Compound & Symmetry & System & Theory & Result \\
\hline
orthorhombic Al$_2$GaP$_2$As & Imm2 & - & RPBE+D3 & calculated lowest direct bandgap 1.679 eV \\
rhombohedral ordered ZnS$_{0.5}$Se$_{0.5}$(11-20) surface & R3m & 4.0 Å film & GGA-PBE & valence band maximum below the vacuum level 5.98 eV \\
trigonal ordered MoS$_{0.5}$SeTe$_{0.5}$ & P3m1 & neutral antisite Se on the Te sublattice ($\mathrm{Se_{Te}}$), 24-atom cell, from the pure elements & MACE-MPA-0+D3(BJ) (machine-learned potential) & formation energy E$_f$ -0.84 eV \\
RuWN2 & P3m1 & - & GGA-PBE & density of electronic states g(E) within roughly 0.4 eV on either side of the Fermi level 0.606 states/eV per atom \\
Li2NaAgS2 & P-4m2 & - & DFT-LDA & atomic volume 17.4 A^3/atom \\
rutile TiO$_2$ & - & neutral F interstitial ($\mathrm{F_{i}}$), 24-atom cell & GGA-PBEsol & net μ$_{spin}$ per cell 1 μ_B; largest local magnetic moment (spin contribution) 0.401 μ_B \\
rutile GeO$_2$ & P4$_2$/mnm & neutral vacant O site ($\mathrm{Va_{O}}$), 24-atom cell, O-rich & GGA-PBEsol & formation energy E$_f$ 4.67 eV \\
tetragonal VF$_2$ & P4$_2$/mnm & H atom occupying a F lattice site ($\mathrm{H_{F}}$), under +0.5% of biaxial strain in the (001) plane, 1 in 16 & PW91 & net μ$_{spin}$ per cell 24 μ_B; largest local magnetic moment (spin contribution) 2.721 μ_B \\